We ran DFT-LDA on ZrO<sub>2</sub>:Gd (Pca2₁, 6.25% cation-site substitution, 1.56% of O sites vacant for charge balance) ((111) film, +1% biaxial strain, one Zr<sub>30</sub>Gd<sub>2</sub>O<sub>63</sub> SQS) (remark: not checked against measurements) and found that its lattice constant a is 5.233 Å, its lattice constant b is 5.061 Å and its lattice constant c is 5.097 Å.
We ran r2SCAN meta-GGA on Si in place of an interfacial Sc atom in the Al<sub>3</sub>Sc(111)/Ru(0001) coincidence cell (substituting on the most open Sc site, one solute atom per 0.87 nm², matched at 3:13 surface cells, rotated by 16.1°, Ru strained by 2.7% and 2.7%) (remark: not checked against measurements; an idealized interface, with no sites tried inside the Ru) and found that its segregation energy from a substitutional site in bulk Al3Sc (negative if bound) is -0.40 eV.
We ran HSE06 hybrid DFT on a regular In-O bond near the interface of amorphous SiO2 on amorphous InGaZnO4 (model 2) (0.2 Å into the amorphous SiO2 from interface 2, total charge 0, reaction: In-O + H2 → In-H + H-O) (remark: one path at one site in one model; may include a change elsewhere in the stack; not checked against measurements) and found that its forward barrier is 1.23 eV, its reverse barrier is 0.30 eV and its reaction energy (final less initial state) is 0.93 eV.
We ran RPBE//rev-vdW-DF2 on the bond scission of adsorbed RhH(CO)<sub>2</sub> that gives Rh(CO)<sub>2</sub>* and H* on rhodium (111) and found that its activation barrier from the adsorbed reactant is 0.20 eV.